DFT results

A (100) surface slab of AgZn2GaS4 (film thickness ca. 11 Å, Miller indices {110} in the underlying tetragonal lattice, Te substitution at the outermost S positions) was studied in HSE06, where its theoretical smallest direct gap equals 1.966 eV.
A (110) slab of BaGaTaO5 [C2/c] (10.7 Å slab) was studied in HSE06, where its theoretical smallest direct gap equals 5.307 eV.
Within PBEsol, a (100) slab of Ga2BN3 [Imm2] (4.4 Å slab) is found to have a theoretical smallest direct gap of 1.189 eV.
Within rev-vdW-DF2, LuScS2Br2 [Pmm2] is found to have a theoretical smallest direct gap of 2.127 eV.